Calculated properties

With r2SCAN + SOC, we obtain for MnOs2O8 in P-1 a Mn orbital moment for magnetization along [−0.52 1 −0.34] of 0.026 Bohr magnetons, an Os orbital moment for magnetization along [−0.52 1 −0.34] of -0.064 Bohr magnetons, a Mn orbital moment for magnetization along [−0.14 −0.05 1] of 0.003 Bohr magnetons and an Os orbital moment for magnetization along [−0.14 −0.05 1] of -0.068 Bohr magnetons.

Calculations on MnAl2AsO8 in Cmmm with r2SCAN+U yield a plasma energy of 1.53 eV, a root-mean-square Fermi velocity of 1.84 ×10⁵ m/s, a ρ_0λ product of 40.6 ×10⁻¹⁶ Ω m², a lowest plasma frequency ω_p of 1.06 eV, a maximum Drude plasma frequency of 1.96 eV and a resistivity–mean free path product along the best axis of 25.9 ×10⁻¹⁶ Ω m².

Calculations on Na2Sr3ZrO6 in C2/m with DFT-r2SCAN yield an average QTAIM charge of Na of 0.86 e, an average QTAIM charge of Sr of 1.52 e, an average QTAIM charge of Zr of 2.59 e and an average QTAIM charge of O of -1.48 e.

With DFT-r2SCAN, we obtain for Zr4ZnC2 in Cmcm a 4d orbital population per Zr atom (occupied states) of 3.0, an occupied Zr 4d band centre relative to E_F of -2.05 eV, a 3d orbital population per Zn atom (occupied states) of 9.9, an occupied Zn 3d band centre relative to E_F of -7.17 eV, a 2p orbital population per C atom (occupied states) of 3.3 and an occupied C 2p band centre relative to E_F of -2.81 eV.

With r2SCAN+rVV10, we obtain for Cs2Pm2PuS6 in C2/m an enthalpy of formation of -2.0 eV per atom.

Calculations on RuSbTe in Pmn2_1 with DFT-r2SCAN yield a L* of 72, a CIELAB a* of -1, a b* (CIELAB color) of -5 and a CIELAB chroma of 5.

Calculations on Fr3MnF6 in I4/mmm with r2SCAN+U yield an electron effective mass of 3.20 mₑ.

Calculations on Sc4AsTe4 in C2/m with r2SCAN+rVV10 yield a L* of 68, a CIELAB a* of -2, a b* (CIELAB color) of 4 and a CIELAB chroma of 5.

With DFT-r2SCAN, we obtain for Co in Fm-3m a shear modulus of 108 GPa, an E of 276 GPa, a negative ratio of transverse to axial strain of 0.28, a D_calc of 9.03 g/cm^3, an incompressibility K of 213 GPa and an elastic anisotropy (universal index) of 1.6. Experiment gives it a Young's modulus of 199.7 GPa (β (fcc), 298 K), a Poisson's ratio of 0.337 (β (fcc), 298 K), a density of 8.8 g/cm³ (fcc, 298 K) and a bulk modulus of 187 GPa (fcc). Experiment gives Co (P63/mmc) a shear modulus of 77.47 GPa (polycrystal, averaged literature data, extrapolated to 0 K with empirical linear temperature law).

With DFT-r2SCAN, we obtain for SnSiO3 in P2/c an elastic stiffness constant C46 of -1.2 GPa.

Calculations on spinel Co3Se4 with DFT-r2SCAN yield a DOS effective mass m_d* of the conduction band of 4.5 mₑ, an effective conduction band density of states (300 K) of 2.4e+20 cm⁻³, an energy of the next same-spin conduction band above the lowest conduction band of 0.00 eV, a hole effective mass m_h* of 0.91 mₑ, a density-of-states mass m_d* for holes of 7.5 mₑ and a valence band effective density of states N_v at 300 K of 5.1e+20 cm⁻³.

With DFT-r2SCAN, we obtain for NiRuAl2 in Fm-3m an average Bader volume of Ni of 15.4 Å³, an average Bader volume of Ru of 24.1 Å³ and an average Bader volume of Al of 5.2 Å³.